ZrSHBr, neutral Zr vacancy in a sheet, 48-atom cell by LDA -> calculated widest gap near the Fermi level 1.841 eV, calculated gap between filled and empty levels 0.017 eV